Computed values

We ran r2SCAN on HSE06 geometries on Cl on C's site next to vanadium (V, which isn't a vacancy) on Si's site in 4H-SiC (P63mc) (4H polytype, charge +1, spin 3/2, on the quasi-cubic site of C and the quasi-cubic site of Si, about Cs symmetry, nucleus: Si with 4 C at 1.88 to 1.90 Å, 5.62 Å from the atom with the most spin) (remark: the isotropic part lacks core polarization) and found that its isotropic ²⁹Si hyperfine coupling a is -28.9 MHz and its axial ²⁹Si hyperfine coupling b (A∥ = a + 2b) is -0.66 MHz.